Within r²SCAN+rVV10, PbHfS3(010) (Cmcm) is found to have an ionization energy of 4.90 eV.
Ca2OBr2(001) (P21/m) was studied in r2SCAN, where its ionization energy equals 6.49 eV.
Ag2AsS3(010) (Cm) was studied in r2SCAN, where its ionization energy equals 5.70 eV.
The (11-20) surface of GaGeCN (P3m1) was studied in r2SCAN, where its ionization energy equals 5.51 eV.
NaY2Hf4C2N5(0001) (R-3m) was studied in r2SCAN, where its ionization energy equals 1.20 eV.
Within r2SCAN, Zr3W2N8(131) (Cmce) is found to have an ionization energy of 5.91 eV.
Within r²SCAN+rVV10, Ba3MgTe2S3(10-10) (P63/m) is found to have an ionization energy of 3.78 eV.
Ge3SiO8(001) (Immm) was studied in r2SCAN, where its ionization energy equals 8.19 eV.
Within r²SCAN+rVV10, PtSnS4(100) (P2/c) is found to have an ionization energy of 6.67 eV.
MgAlSiAs3(310) (C2221) was studied in r2SCAN, where its ionization energy equals 5.54 eV.
Within r²SCAN+rVV10, KSbO2(100) (Pbcm) is found to have an ionization energy of 5.41 eV.
TiGeO4(100) (I41md) was studied in r2SCAN, where its ionization energy equals 7.99 eV.
The (100) surface of BeGeN2 (P41212) was studied in r2SCAN, where its ionization energy equals 5.64 eV.
Mg3NiSi2O8(01-12) (R-3m) was studied in r²SCAN+U, where its ionization energy equals 7.63 eV.
Within r2SCAN, phenacite-type trigermanium tetranitride(11-20) is found to have an ionization energy of 5.44 eV.
Within r²SCAN+rVV10, NaAlTe2(100) (Ibam) is found to have an ionization energy of 5.88 eV.
Within r2SCAN, Lu2WO6(013) (P2/c) is found to have an ionization energy of 6.60 eV.
Within r²SCAN+rVV10, Cs3BiTe3(111) (Pnma) is found to have an ionization energy of 3.86 eV.
Within r²SCAN+U, wolframite-type iron(III) vanadate(010) is found to have an ionization energy of 6.97 eV.
Within r2SCAN, Cu2InGaO4(10-10) (P-3m1) is found to have an ionization energy of 5.00 eV.
Within r²SCAN+rVV10, SiCH3(0001) (P-3) is found to have an ionization energy of 4.14 eV.
Tl2GaAlTe4(110) (I-42m) was studied in r2SCAN, where its ionization energy equals 4.69 eV.
Within r²SCAN+rVV10, AgAlP2S6(0001) (P-31c) is found to have an ionization energy of 6.07 eV.
Within r2SCAN, tricalcium dinitride(111) (Ia-3) is found to have an ionization energy of 2.38 eV.